Computed values

Crystal  System  Theory  Remark  Length of the shortest cobalt–cobalt bond [Å]  Longest Co-Co bond distance [Å]  Surface–adsorbate Co–C bond length [Å]
bare Co(0001)  surface Co atom (bonded to 9 Co, and to C of the adsorbate; 0.1 Å above the adsorbate-free surface's top heavy atom; one of 3 alike) beside reacted GaEt3 (split into C4H10Ga (on Co) and C2H5 (on Co)), coverage 1.19 per nm²  r2SCAN+rVV10  other products may be lower  2.42  2.51  2.17